tetragonal Nb2MoRu4Ag (space group P4/mmm) was studied in GGA-PBEsol (remark: without LO-TO splitting), where its ω_max(Γ) equals 240 cm⁻¹.
Within PBEsol+DMFT, CoCu5 (space group P4/mmm) (+2.25% uniaxial strain along [001], other dimensions held) is found to have a largest long-lived d-shell local moment in the paramagnetic state of 1.238 μB, a largest instantaneous d-shell magnetic moment of 1.702 μB and a quasiparticle mass enhancement 1/Z of 3.349.